First-principles data

Task: estimate the DD-r2SCAN result for an interstitial fluorine atom (Fᵢ) in monoclinic hafnia (P2₁/c, no. 14) (net spin moment: 2 μB for charge +1, 1 μB for charge 0, metastable defect configuration for charge 0) (remark: the same atoms are lower as another defect; such values missed their lab check).
Answer: effective phonon frequency ħΩ for charge state +1 in the +1/0 configuration coordinate diagram 28 meV, E(q = 0, Req of q = +1) − E(q = 0, Req of q = 0) 1.64 eV, Huang–Rhys factor for lattice relaxation after the charge-state change +1 → 0, evaluated in charge state 0 49, effective phonon frequency ħΩ for charge state 0 in the +1/0 configuration coordinate diagram 30 meV and emission FWHM at 0 K for electron capture in charge state +1 0.58 eV